Compound; System; Functional; Remark; Result
In-Zn-O in the amorphous phase (In:Zn at. ratio 1:1); "O atom (bonded to 3 In and 1 Zn; 3.41 Å from the defect) at an O vacancy holding one H (charge -1; as H on metal; the missing O was bonded to 2 In and 1 Zn; nearest metals In at 1.6 Å, In at 1.8 Å, Zn at 2.3 Å, In at 3.2 Å and In at 3.3 Å)"; DFT-r2SCAN; "not checked against measurements; a learned potential made the glass; the structure isn't a minimum in HSE06; it may ionize in a larger cell; metals trap two of the electrons, and in HSE06 such forms are almost never as stable as charge +1; without the cell's charged background, about 0.2 eV higher per unit of positive charge; with the core hole its sign may differ"; "initial-state O 1s core-level binding energy shift relative to the O average in the defect-free film -0.06 eV; change in the atom's initial-state O 1s binding energy on introducing the defect -0.02 eV"
amorphous 2:1:2 indium-gallium-zinc oxide; "O atom (bonded to 2 In and 1 Zn; 3.45 Å from the defect) at an O vacancy (charge 0; the missing O was bonded to 2 In and 2 Zn; nearest metals Zn at 1.8 Å, In at 1.9 Å, Zn at 2.2 Å, In at 2.5 Å and In at 2.9 Å)"; DFT-r2SCAN; "not checked against measurements; a learned potential made the glass; it may ionize in a larger cell; with the core hole its sign may differ"; "initial-state O 1s core-level binding energy shift relative to the O average in the defect-free film -0.36 eV; change in the atom's initial-state O 1s binding energy on introducing the defect -0.18 eV"
underdense amorphous InGaZnO4 of density 4.75 g/cm³; "O atom (bonded to 2 In, 1 Ga and 1 Zn; 2.51 Å from the defect) at interstitial H (charge +1; as a hydroxyl; nearest metals Zn at 2.3 Å, Zn at 2.4 Å, In at 2.6 Å, Zn at 2.7 Å and Ga at 2.9 Å)"; DFT-r2SCAN; "not checked against measurements; a learned potential made the glass; without the cell's charged background, about 0.2 eV higher per unit of positive charge; with the core hole its sign may differ"; "initial-state O 1s core-level binding energy shift relative to the O average in the defect-free film 0.34 eV; change in the atom's initial-state O 1s binding energy on introducing the defect 0.24 eV"
amorphous 1:2:1 indium-gallium-zinc oxide; "O atom (bonded to 1 In, 2 Ga and 1 Zn; 3.04 Å from the defect) at interstitial H (charge +1; as a hydroxyl; nearest metals Ga at 2.4 Å, Ga at 2.4 Å, Zn at 2.4 Å, Ga at 2.7 Å and Zn at 2.9 Å)"; DFT-r2SCAN; "not checked against measurements; a learned potential made the glass; without the cell's charged background, about 0.2 eV higher per unit of positive charge; with the core hole its sign may differ"; "initial-state O 1s core-level binding energy shift relative to the O average in the defect-free film 0.61 eV; change in the atom's initial-state O 1s binding energy on introducing the defect 0.46 eV"
amorphous In-Ga-Zn oxide (In:Ga:Zn = 1:3:2); "O atom (bonded to 2 Ga and 1 Zn; 3.23 Å from the defect) at interstitial H (charge -1; as a hydroxyl; nearest metals Zn at 2.4 Å, Zn at 2.5 Å, Ga at 2.5 Å, Zn at 2.8 Å and In at 3.1 Å)"; DFT-r2SCAN; "not checked against measurements; a learned potential made the glass; metals trap two of the electrons, and in HSE06 such forms are almost never as stable as charge +1; includes a lasting rearrangement of the glass; without the cell's charged background, about 0.2 eV higher per unit of positive charge; with the core hole its sign may differ"; "initial-state O 1s core-level binding energy shift relative to the O average in the defect-free film -0.34 eV; change in the atom's initial-state O 1s binding energy on introducing the defect -0.07 eV"
In-Ga-O in the amorphous phase (In:Ga at. ratio 1:1); "O atom (bonded to 2 In and 1 Ga; to 3 In and 1 Ga without the defect; 2.12 Å from the defect) at an O vacancy (charge +2; the missing O was bonded to 2 In and 1 Ga; nearest metals In at 2.1 Å, In at 2.7 Å, Ga at 3.0 Å, Ga at 3.1 Å and Ga at 3.2 Å)"; DFT-r2SCAN; "not checked against measurements; a learned potential made the glass; includes a lasting rearrangement of the glass; without the cell's charged background, about 0.2 eV higher per unit of positive charge; with the core hole its sign may differ"; "initial-state O 1s core-level binding energy shift relative to the O average in the defect-free film 0.02 eV; change in the atom's initial-state O 1s binding energy on introducing the defect 0.00 eV"
Ga-Zn-O in the amorphous phase (Ga:Zn at. ratio 2:1); "O atom (bonded to 2 Ga and 1 Zn; to 1 Ga and 2 Zn without the defect; 3.31 Å from the defect) at interstitial H (charge -1; as a hydroxyl; nearest metals Zn at 2.4 Å, Zn at 2.5 Å, Zn at 2.6 Å, Zn at 2.8 Å and Ga at 2.8 Å)"; DFT-r2SCAN; "not checked against measurements; a learned potential made the glass; metals trap two of the electrons, and in HSE06 such forms are almost never as stable as charge +1; includes a lasting rearrangement of the glass; without the cell's charged background, about 0.2 eV higher per unit of positive charge; with the core hole its sign may differ"; "initial-state O 1s core-level binding energy shift relative to the O average in the defect-free film -0.58 eV; change in the atom's initial-state O 1s binding energy on introducing the defect -0.07 eV"
amorphous 1:1:4 indium-gallium-zinc oxide; O atom (neighbours Zn at 1.92 Å (which has 4 O), Zn at 1.97 Å (4 O), Zn at 1.98 Å (4 O), Zn at 1.99 Å (4 O)), pristine structure from quench run 2; DFT-r2SCAN; "not checked against measurements; a learned potential made the glass"; initial-state O 1s core-level binding energy shift relative to the O average in the defect-free film 0.04 eV
amorphous In-Ga-Zn oxide (In:Ga:Zn = 3:1:2); "O atom (bonded to 2 In, 1 Ga and 1 Zn; 2.99 Å from the defect) at an O vacancy holding one H (charge -1; as H on metal; the missing O was bonded to 2 In and 1 Ga; nearest metals In at 2.0 Å, In at 2.3 Å, Ga at 2.4 Å, Ga at 3.0 Å and Zn at 3.5 Å)"; DFT-r2SCAN; "not checked against measurements; a learned potential made the glass; metals trap two of the electrons, and in HSE06 such forms are almost never as stable as charge +1; without the cell's charged background, about 0.2 eV higher per unit of positive charge; with the core hole its sign may differ"; "initial-state O 1s core-level binding energy shift relative to the O average in the defect-free film -0.35 eV; change in the atom's initial-state O 1s binding energy on introducing the defect -0.07 eV"
In-Zn-O in the amorphous phase (In:Zn at. ratio 2:1); "O atom (bonded to 3 In and 1 Zn; 3.05 Å from the defect) at an O vacancy (charge 0; the missing O was bonded to 3 In; nearest metals In at 1.6 Å, In at 2.0 Å, In at 2.3 Å, In at 3.6 Å and In at 3.6 Å)"; DFT-r2SCAN; "not checked against measurements; a learned potential made the glass; it may ionize in a larger cell; with the core hole its sign may differ"; "initial-state O 1s core-level binding energy shift relative to the O average in the defect-free film -0.06 eV; change in the atom's initial-state O 1s binding energy on introducing the defect 0.16 eV"
amorphous 4:2:3 indium-gallium-zinc oxide; "O atom (bonded to 1 In, 2 Ga and 1 Zn; 2.89 Å from the defect) at an O vacancy (charge 0; the missing O was bonded to 1 In, 1 Ga and 1 Zn; nearest metals Ga at 1.5 Å, Zn at 1.6 Å, In at 2.1 Å, In at 3.2 Å and In at 3.4 Å)"; DFT-r2SCAN; "not checked against measurements; a learned potential made the glass; with the core hole its sign may differ"; "initial-state O 1s core-level binding energy shift relative to the O average in the defect-free film 0.08 eV; change in the atom's initial-state O 1s binding energy on introducing the defect 0.01 eV"
amorphous In-Ga-Zn oxide (In:Ga:Zn = 2:1:1); "O atom (bonded to 3 Ga; 3.43 Å from the defect) at an O vacancy holding one H (charge +1; as H on metal; the missing O was bonded to 2 In, 1 Ga and 1 Zn; nearest metals In at 2.1 Å, Zn at 2.2 Å, In at 2.2 Å, Ga at 2.5 Å and Zn at 3.0 Å)"; DFT-r2SCAN; "not checked against measurements; a learned potential made the glass; without the cell's charged background, about 0.2 eV higher per unit of positive charge; with the core hole its sign may differ"; "initial-state O 1s core-level binding energy shift relative to the O average in the defect-free film 0.22 eV; change in the atom's initial-state O 1s binding energy on introducing the defect 0.10 eV"
amorphous 5:1:6 indium-gallium-zinc oxide; "O atom (bonded to 4 In; 3.40 Å from the defect) at an O vacancy holding one H (charge -1; as H on metal; the missing O was bonded to 4 In; nearest metals In at 1.7 Å, In at 2.2 Å, In at 2.3 Å, In at 2.6 Å and In at 3.7 Å)"; DFT-r2SCAN; "not checked against measurements; a learned potential made the glass; it may ionize in a larger cell; metals trap two of the electrons, and in HSE06 such forms are almost never as stable as charge +1; without the cell's charged background, about 0.2 eV higher per unit of positive charge; with the core hole its sign may differ"; "initial-state O 1s core-level binding energy shift relative to the O average in the defect-free film -0.23 eV; change in the atom's initial-state O 1s binding energy on introducing the defect -0.30 eV"
amorphous In-Zn oxide (In:Zn = 1:3); "O atom (bonded to 1 In and 3 Zn; 3.11 Å from the defect) at interstitial H (charge -1; as a hydroxyl; nearest metals In at 2.4 Å, Zn at 2.5 Å, Zn at 2.6 Å, Zn at 2.8 Å and Zn at 2.9 Å)"; DFT-r2SCAN; "not checked against measurements; a learned potential made the glass; it may ionize in a larger cell; metals trap two of the electrons, and in HSE06 such forms are almost never as stable as charge +1; includes a lasting rearrangement of the glass; without the cell's charged background, about 0.2 eV higher per unit of positive charge; with the core hole its sign may differ"; "initial-state O 1s core-level binding energy shift relative to the O average in the defect-free film 0.10 eV; change in the atom's initial-state O 1s binding energy on introducing the defect -0.36 eV"
amorphous 1:1:2 indium-gallium-zinc oxide; "O atom (bonded to 1 Ga and 2 Zn; 3.40 Å from the defect) at an O vacancy (charge +2; the missing O was bonded to 2 In and 2 Zn; nearest metals Zn at 2.0 Å, In at 2.4 Å, In at 2.4 Å, Zn at 3.0 Å and Ga at 3.4 Å)"; DFT-r2SCAN; "not checked against measurements; a learned potential made the glass; includes a lasting rearrangement of the glass; without the cell's charged background, about 0.2 eV higher per unit of positive charge; with the core hole its sign may differ"; "initial-state O 1s core-level binding energy shift relative to the O average in the defect-free film -0.14 eV; change in the atom's initial-state O 1s binding energy on introducing the defect -0.11 eV"
amorphous In-Ga-Zn oxide (In:Ga:Zn = 5:1:3); "O atom (bonded to 3 In; to 3 In and 1 Zn without the defect; 1.38 Å from the defect) at interstitial H (charge -1; as a hydroxyl; nearest metals Zn at 2.4 Å, Ga at 2.5 Å, In at 2.6 Å, In at 2.7 Å and In at 2.8 Å)"; DFT-r2SCAN; "not checked against measurements; a learned potential made the glass; metals trap two of the electrons, and in HSE06 such forms are almost never as stable as charge +1; without the cell's charged background, about 0.2 eV higher per unit of positive charge; with the core hole its sign may differ"; "initial-state O 1s core-level binding energy shift relative to the O average in the defect-free film -0.43 eV; change in the atom's initial-state O 1s binding energy on introducing the defect -0.28 eV"